1. Co2Ni(001) [I41/amd], t_film = 20.7 Å: BEEF-vdW net magnetization 1.33 μB/atom
2. K3CrH6(110) [Fm-3m], t_film = 11.9 Å: r2SCAN+rVV10 net magnetization 0.30 μB/atom
3. MnAgIn2Se3S [Cm]: hybrid DFT (HSE06) net magnetization 0.57 μB/atom
4. V3Se4(010) [C2/m], t_film = 8.3 Å: DFT-PBEsol (remark: not the ground state; doubtful) net magnetization 0.59 μB/atom
5. FeGeOSe [Pca21]: rVV10 (remark: not the ground state) net magnetization 1.00 μB/atom
6. PrTeCl [P4/nmm]: PBEsol+SOC net magnetization 0.66 μB/atom
7. IrCo4Pt(11-20) [P-3m1], t_film = 7.8 Å: DFT-PBEsol net magnetization 1.29 μB/atom
8. FeNiTe [P-3m1]: rVV10 (remark: doubtful: differences from other cells or methods may come from unequal k-meshes, smearings or other settings) net magnetization 0.89 μB/atom
9. BaVF6(11-20) [R-3m], t_film = 11.1 Å: HISS net magnetization 0.12 μB/atom
10. FePdNi4 [C2/m], (100) surface, 3.8 Å film: hybrid DFT (HSE06) net magnetization 1.25 μB/atom
11. LiUN2 [I41/amd], (001) surface, 8.3 Å film: hybrid DFT (HSE06) net magnetization 0.25 μB/atom
12. Ba2VS4(001) [I4/mmm], t_film = 15.6 Å: DFT (r2SCAN) net magnetization 0.14 μB/atom
13. WCrFeAl(110) [F-43m], t_film = 4.1 Å: PBEsol+SOC net magnetization 0.69 μB/atom
14. WCoPt2(100) [I4/mmm], t_film = 7.5 Å: hybrid DFT (HSE06) net magnetization 0.37 μB/atom
15. GeTiTe3 [R-3], ultrathin sheet, 1L: DFT (LDA) net magnetization 0.00 μB/atom
16. MnAu5In [P4/mmm]: DFT-PBEsol net magnetization 0.63 μB/atom
17. MnRhCoSi [F-43m]: optPBE-vdW net magnetization 1.25 μB/atom
18. Co2Ni3 [I4/mmm]: WC net magnetization 1.07 μB/atom
19. Mn4Ir2Rh4Pt2Al3Ga [Fmm2]: hybrid DFT (HSE06) net magnetization 1.18 μB/atom
20. AmOCl (americium oxychloride) [P4/nmm], (100)-oriented surface, t_film = 7.9 Å: DFT (r2SCAN) net magnetization 2.00 μB/atom
21. ScCoRhSn [Pmmm]: DFT (r2SCAN) net magnetization 0.23 μB/atom
22. MgMoF6 [C2/m], sheet, 2 layers: DFT (LDA) net magnetization 0.25 μB/atom
23. CrIn2Se4 [Imma]: BEEF-vdW net magnetization 0.48 μB/atom
24. Fe2P2O7 (ferrous pyrophosphate) [C2/m]: LDA+U net magnetization 0.73 μB/atom
25. Mn2SSe2 [R-3m]: rVV10 net magnetization 1.51 μB/atom
26. MnAuAg [I4mm]: DFT (LDA) net magnetization 1.34 μB/atom
27. Cr3Pt3Au2 [Cmmm]: DFT (r2SCAN) (remark: not the ground state) net magnetization 1.48 μB/atom
28. MoIr2Co(100) [I4/mmm], t_film = 3.8 Å: DFT (r2SCAN) net magnetization 0.58 μB/atom
29. Sc5CoAg4(101) [P4/mmm], t_film = 9.6 Å: BEEF-vdW net magnetization 0.03 μB/atom
30. La2FePdO6 [R-3]: hybrid DFT (HSE06) (remark: not the ground state) net magnetization 0.40 μB/atom
31. Rh2NiAl [Fm-3m]: DFT-PBEsol net magnetization 0.43 μB/atom
32. Cr2ZnC(11-20) [R-3m], t_film = 8.4 Å: DFT (LDA) net magnetization 0.45 μB/atom